With r²SCAN, we obtain for SrIrFe (Imma) a mean atomic volume of 18.8 A^3/atom.
With MS0, we obtain for Li₂CdPbO₄ (Cmmm) (remark: doubtful: it includes the strain energy of another functional's geometry) a relative energy vs. P2/m ordering of 6.931 meV atom⁻¹.
Calculations on Mg₂MoInO₆ (R3) (+1% biaxial strain parallel to (0001)) with HSE06 yield a magnetic moment of 0.10 μ_B/atom.
With rVV10, we obtain for W₅SiN₆ (P3m1) (remark: doubtful: it includes the strain energy of another functional's geometry) a ΔH_f of -0.25 eV atom⁻¹.